DFT results

With r2SCAN+rVV10//rev-vdW-DF2, we obtain for the reaction Rh(CH2CHCH2)(CO)2* → Rh(CO)2* + CH2CHCH2* on Si-terminated MnP-type RhSi(011) (axes b < a < c) precovered with 7.6 CH3 per nm² (1.58 nm² cell) (remark: the same calculation in rev-vdW-DF2 missed its lab check on clean surfaces' barriers; the saddle has no imaginary mode on a rigid slab; the layer rearranges into a higher form than its reference, and a lower one may exist; the search may have missed a lower arrangement of the layer) a TS energy vs. gas-phase reactant of -0.75 eV and a change in transition-state energy from the clean surface, with both energies relative to the gas of 2.24 eV.

With r²SCAN, we obtain for diffusion of the interstitial F along the coincidence interface of Al3Sc(111) with Ta-terminated WC-type TaN(0001) (matched at 1:4 surface cells, rotated by 0°, TaN strained by -1.6% and -1.6%) (remark: this method missed its lab check; an idealized interface) a [10-1] migration barrier of 0.56 eV, a [-12-1] migration barrier of 0.56 eV, a lowest activation energy for migration along the boundary minus that in the bulk of -0.03 eV and a migration barrier in the easiest direction minus the bulk's, plus the segregation energy of -0.31 eV.

Calculations on a surface Hf atom (bonded to 4 O, and to 2 F of the adsorbate; 0.8 Å below the adsorbate-free surface's top heavy atom) beside intact adsorbed SiF4 on bare monoclinic-phase HfO2 (001) substrate (coverage 0.95 × 10¹⁴ cm⁻²) with HSE06 ΔSCF on r2SCAN+rVV10 geometries (remark: its lab check passed, but had no case like this; the surface is metastable, as it has a lower form; at best metastable, as a reacted form is lower; a bond of the surface opens; less sure for a transition metal in a compound) yield a Hf 4f7/2 BE shift from the substrate signal of 0.45 eV.

Calculations on Si substituting for Zr paired with Ge substituting for Zr in monoclinic zirconium oxide (charge +1, spin 1/2, about C1 symmetry, nucleus: Zr with 7 O at 2.00 to 2.44 Å, 2.12 Å from the atom with the most spin) with PBEsol on HSE06 geometries yield a quadrupolar coupling constant of ⁹¹Zr of 41.1 MHz and a spin-up minus spin-down electron count in the atom's Voronoi cell of -0.011 electrons.

With ωB97M-V//ωB97X-D3(BJ), we obtain for the gas-phase dissociative ionization e⁻ + Ti(OMe)4(SMe2) → Ti(OMe)3(SMe2)⁺ + OCH3 + 2 e⁻ (remark: not checked against measurements) a thermodynamic threshold energy at 0 K of 8.87 eV.

With rev-vdW-DF2, we obtain for CHOH coadsorbed with acac on Ir(111) (acac preadsorbed at 1.9 nm⁻²) (1.61 nm² cell, acac: acetylacetonate) (remark: this method missed its lab check on clean surfaces) a formation energy referenced to gas-phase CH4, H2O and H2 of 0.90 eV.

With HSE06 + one-dimensional multiphonon theory, we obtain for Pt on Si's site next to interstitial C in diamond cubic Si (Fd-3m) (net spin 0 μB at charge 0 and 1 μB at charge -1, in a metastable form at charge -1) (remark: the same atoms are lower as another defect; the spin is unsure; other routes probably dominate; such values missed their lab check badly, and real capture can be far faster) a direct NMP electron capture cross section, 300 K, charge state 0 of 4.9e-19 cm², a direct NMP electron capture cross section, 150 K, charge state 0 of 1.6e-20 cm², a direct NMP electron capture cross section, 450 K, charge state 0 of 4.8e-18 cm², a nonradiative electron capture coefficient at room temperature, direct multiphonon emission, for a center initially in charge state 0 of 1e-11 cm³/s and an activation energy of the electron capture cross-section near 300 K, charge state 0 of 0.15 eV.

With rev-vdW-DF2 on r2SCAN+rVV10 geometries, we obtain for one Cl2 molecule in P-doped amorphous SiO2 (PSG) with eight Si atoms for every P atom (simulation cell Si32P4O74) (at one cell's bottleneck, in a ring of 9 Si, 1 P and 10 O atoms, centred 2.17 Å from the nearest atom of the undisturbed glass, closest contact Cl to O 2.72 Å) (remark: not checked against measurements; the glass is a bond-switching model) an activation energy of permeability (peak of the lowest-barrier path across the glass, gas-phase reference) of 1.21 eV and a percolation barrier for diffusion through the glass, measured from the deepest site of 1.56 eV.

Calculations on a single Co adatom at a B step (with a triangular microfacet) of Ru(0001) with r2SCAN+rVV10 (remark: this method missed its lab check on metal adatoms; the program warned about an electronic state; the slab's magnetism may be an artefact) yield an E_ads(step foot) relative to the gas-phase atom (negative = exothermic) of -4.638 eV.

With ωB97M-V/SMD//B3LYP-D4 with no outer waters, we obtain for [Ni(C10H12N2O8)(OH)]³⁻(aq) (octahedral, triplet, ligand bound by 2 amine N and 3 carboxyl O; ligand, in any protonation state: ethylenediaminetetraacetate) a net atomic charge of nickel from intrinsic atomic orbitals of 1.33 e, an intrinsic atomic orbital charge on the ethylenediaminetetraacetate ligand of -3.49 e, a q_IAO(OH ligand) of -0.83 e, an IAO charge on the most positive H of 0.351 e and an atomic spin population of nickel of 1.74.

With HSE06 ΔSCF on r2SCAN+rVV10 geometries, we obtain for a surface O atom (bonded to 2 Ta; 2.0 Å below the adsorbate-free surface's top heavy atom) beside the adsorbed product of the step O-Zr(C5H5)(NMe2)2* + H2O → O-Zr(C5H5)(NMe2)(OH)* + HNMe2 (earlier: ZrCp(NMe2)3 binds at O-H and loses NMe2 as HNMe2) on a-Ta2O5 with OH coverage of 4.7 nm⁻² (coverage 0.79 × 10¹⁴ cm⁻²) (remark: its lab check passed, but had no case like this; one small patch, and a learned potential made the glass; the surface is metastable, as it has a lower form; the product may have lower forms) an O 1s core-level binding energy (CLBE, from the surface's pre-adsorption vacuum level, aligned to one measured peak) of 534.67 eV and an O 1s BE shift from the substrate signal of -0.65 eV.

Calculations on the ligand transfer F* + TiCl4 → Cl* + TiFCl3, which hands Cl to a top Sc atom (originally bonded to 6 F) on hexacoordinate site on the (100) face of ScF3 (1.62 nm² supercell) with HSE06-D3(BJ)//r2SCAN+rVV10 (remark: not checked against measurements) yield an E(most strongly bound state found) − E(separated reactants) of -1.74 eV and a reaction energy from the most stable bound state found to the separated products of 1.64 eV.

With HISS, we obtain for the amorphous Al2O3/bixbyite In2O3(001) interface with one nearby Al atom replaced by In (at a depth of 1.4 Å in amorphous Al2O3 from interface 1, 4-fold coordinated by O) (remark: one site in one model; shallow levels aren't counted) a stable net charge for EF anywhere between Ev and Ec of bixbyite In2O3 of 0.00 e.

Calculations on the product complex of the gas-phase ligand exchange Sn(N(CH3)2)4 + Al(CH3)3 → Sn(N(CH3)2)3(CH3) + Al(N(CH3)2)(CH3)2 (calculated as a singlet) with ωB97X-D3(BJ) yield a scissile Sn–N bond distance of 2.40 Å, a Mayer bond order of the Sn–N bond broken in the reaction of 0.39, a scissile Al–C bond distance of 4.03 Å, a Mayer bond order of the Al–C bond broken in the reaction of 0.00, a Sn–C separation for the bond created by the reaction of 2.13 Å and a Mayer bond order (MBO) of the Sn–C bond created during the reaction of 1.16.

Calculations on hexagonal niobium disilicide (P6222, hexagonal) (C40-type, [10-10] tensile loading, transverse and shear stresses relaxed) with r²SCAN yield a volumetric strain at a tensile strain of 15% of 10.1 %, a volumetric strain at a tensile strain of 17.5% of 11.7 % and a volumetric strain at a tensile strain of 20% of 13.7 %.

Calculations on a kink in the step along [011] on the (100) surface of Al (Fm-3m) (unreconstructed, from the vicinal (29 -5 3) surface with kinks 11.4 Å apart and terraces 10.3 Å wide) with PBEsol yield a kink relaxation energy (unrelaxed minus relaxed) of 39 meV and an additional missing neighbours per kink compared with the unkinked step (within 3.41 Å) of 1.

Calculations on an O atom (bonded to 2 In and 1 Ga; 2.53 Å from the defect) at an O vacancy holding one H (charge +1; as H on metal; the missing O was bonded to 1 In, 2 Ga and 1 Zn; nearest metals Ga at 1.8 Å, Zn at 1.8 Å, In at 2.2 Å, Ga at 2.9 Å and In at 3.7 Å) in amorphous mixed oxide of indium, gallium and zinc in the atomic proportions 2:1:1 with HSE06 on r2SCAN geometries (remark: such values missed their lab check; a learned potential made the glass; the sign means little, as η is near 1) yield a ¹⁷O quadrupolar coupling constant C_Q of 4.84 MHz.

Calculations on an O atom (bonded to 1 Ga and 3 Zn; 2.83 Å from the defect) at an O vacancy (charge +2; the missing O was bonded to 1 Ga and 2 Zn; nearest metals Zn at 2.3 Å, Zn at 2.4 Å, Ga at 2.5 Å, Zn at 2.9 Å and Ga at 3.0 Å) in amorphous mixed oxide of indium, gallium and zinc in the atomic proportions 1:3:6 with HSE06 on r2SCAN geometries (remark: such values missed their lab check; a learned potential made the glass) yield a ¹⁷O quadrupolar coupling constant C_Q of -2.70 MHz.

With r2SCAN+rVV10 with HSE06 band edges, we obtain for interstitial Ru in rhombohedral Bi2Te3 (R-3m) (with the pure elements as reservoirs) (remark: a lower state may be missing; not checked against measurements) an E_form (EF at midgap) of 1.63 eV and a favored charge state for the Fermi level at the gap center of 2 e.

With HSE06, we obtain for interstitial Ge near the interface of HfO2/SiO2 on Si0.75Ge0.25(001) strained to Si (7.0 Å into the Si0.75Ge0.25 from interface 4, the lower (001) face of Si0.75Ge0.25 against SiO2, bonded to 2 Ge + 4 Si at charge +2, bonded to 3 Si at charge -2) (remark: one site in one model; a metastable level; this method missed its lab check) a (+2/+1) charge transition level above the VBM of Si0.75Ge0.25 of 0.57 eV, a depth of the (+2/+1) level below the Si0.75Ge0.25 conduction band minimum of 0.35 eV, a (+2/+1) charge transition level above the VBM of amorphous HfO2 of 4.04 eV, a trap level (+2/+1) below EC of a-HfO2 of 1.51 eV, a (+2/+1) charge transition level above the VBM of amorphous SiO2 of 4.61 eV and a trap level (+2/+1) below EC of a-SiO2 of 2.86 eV.

Calculations on an O vacancy paired with Mg substituting for Hf in ordered Hf0.5Zr0.5O2 (Pc, monoclinic) (at an O site coordinated by 2 Hf and 1 Zr (mean distance 2.11 Å), magnetic moment 0 μB in charge state 0 and 1 μB in charge state -1) with r²SCAN (remark: such barriers missed their lab check, and real ones can be far lower) yield an Eb,n (classical, CC diagram, q = 0 before capture) of 0.00 eV and a Marcus electron-capture barrier, q = 0 of 0.01 eV.

With r2SCAN+rVV10, we obtain for polar orthorhombic (Pca21) HfO2 with Er on 6.25% of the cation sites and compensating vacancies on 1.56% of the O sites ((111) film, 0% biaxial strain, Hf30Er2O63 SQS cell, homogeneous polarization switching via Pbcm with O crossing the cation planes) (remark: this method missed its lab check; real films switch at far lower fields) a forward intrinsic coercive field (maximum-slope estimate from the switching path) of 19.3 MV/cm and an intrinsic coercive field from max. dE/dP along the path, backward switching of 18.1 MV/cm.

Calculations on the etch step (*Ge)2(*GeH)Ge(OH) + H2O(g) + H2O(g) → (*Ge)2Ge(OH)2 + *GeH2 + H2O(g) (H2O breaking the Ge-Ge dimer bond, with a second H2O as the proton's relay) on Ge(100)-(2×1), with one H on each dimer atom (1.28 nm² cell) with rev-vdW-DF2//r2SCAN+rVV10 (remark: r2SCAN+rVV10 missed its lab check on barriers) yield an intrinsic activation barrier (referenced to the adsorbed reactants) of 1.11 eV, a ΔETS vs. isolated reactants of 0.21 eV and a reverse activation barrier with respect to the adsorbed final state of 0.73 eV.

With r²SCAN, we obtain for a Sb vacancy in gallium(III) antimonide-I (charge -1, atom: Ga with 4 Sb at 2.64 to 2.67 Å, 5.2 Å from the defect) (remark: metastable, as the same atoms form a lower defect) a ground-state Bader charge of Ga of 0.29 e and a Bader charge difference Δq of Ga (defective minus pristine crystal) of -0.02 e.